Calculated properties

α-cristobalite SiO2(101) with 4.9 NH2 per nm², band of the twist of NH2 bonded to Hf and Si (mixed with the rock of NH2 bonded to Hf and Si; one mode per cell) at the reacting site after the step N-H* + Hf(NEtMe)4 → N-Hf(NEtMe)3* + HNEtMe, 1.6 nm² cell
functional: r2SCAN+rVV10
remark: such values missed their lab check in r2SCAN+rVV10; one of several forms of this termination; the product may have lower forms
wave number (harmonic): 1023 cm⁻¹

clean Si(001)-2×1, gain peak (mostly the Si-H stretch of SiH bonded to three Si) in the infrared difference spectrum (after less before, reacting groups only, field normal to the surface, 20 cm-1 line width) of the step Si2H6(g) → Si2H5* + H* (at the two atoms of one dimer (bare Si and bare Si)), 2.4 nm² cell
functional: r2SCAN+rVV10
remark: the product may have lower forms
wave number (harmonic): 2152 cm⁻¹